* Σ51 (551)[1-10] symmetric tilt grain boundary in fcc Cu, tension along z (GB normal) at 0 K, εxx = εyy = 0, 48-site bicrystal, min. width 2.5 Å, inter-GB distance 12 Å, ENCUT = 450 eV, εzz referred to the pure bicrystal length, σzz > 0 for tension: RPBE (remark: not fully relaxed) normal stress σ at a strain of 22.5% 10.0 GPa, normal stress σ at a strain of 24% 9.0 GPa, normal stress σ at a strain of 27% 10.0 GPa, normal stress σ at a strain of 30% 9.6 GPa
* Σ19 (331)[1-10] symmetric tilt grain boundary in fcc Ir, tension along z (GB normal) at 0 K, εxx = εyy = 0, 28-site bicrystal, min. width 2.7 Å, inter-GB distance 13 Å, ENCUT = 450 eV, εzz referred to the pure bicrystal length, σzz > 0 for tension: r²SCAN normal stress σ at a strain of 0% 0.1 GPa, normal stress σ at a strain of 3% 15.0 GPa, normal stress σ at a strain of 6% 26.1 GPa, normal stress σ at a strain of 9% 32.1 GPa, normal stress σ at a strain of 12% 33.7 GPa
* bismuth substituted into the Σ9 (221)[1-10] symmetric tilt grain boundary of fcc aluminum, 1 Bi atom per 0.48 nm² of GB, loaded normal to the GB at 0 K, lateral dimensions fixed, 80-site bicrystal, minimum width 5.6 Å, GB spacing 14 Å, strain relative to the clean bicrystal length, tension positive: r²SCAN (remark: not fully relaxed; a rearranged structure's, as it has already given way in part) normal stress σ at a strain of 24.75% 4.1 GPa, normal stress σ at a strain of 25.5% 4.1 GPa, normal stress σ at a strain of 27% 4.6 GPa
* the Σ5 (310)[001] symmetric tilt grain boundary in CsCl-type NiAl, pulled along its normal at 0 K with the lateral lattice held, 112-site bicrystal 5.7 Å across at its narrowest with boundaries 13 Å apart, 450 eV cutoff, strain counted from the clean bicrystal's length, tension positive: GGA-PBEsol normal stress σ at a strain of 0% 0.1 GPa, normal stress σ at a strain of 3% 6.6 GPa, normal stress σ at a strain of 6% 11.6 GPa, normal stress σ at a strain of 9% 15.6 GPa, normal stress σ at a strain of 12% 18.9 GPa, normal stress σ at a strain of 15% 20.9 GPa
* a perfect crystal of hcp Ru, pulled normal to (11-21) at 0 K with the lateral lattice held and no shear, in its smallest cell, which allows no slip, tension positive: GGA-PBEsol normal stress σ at a strain of 30% 44.9 GPa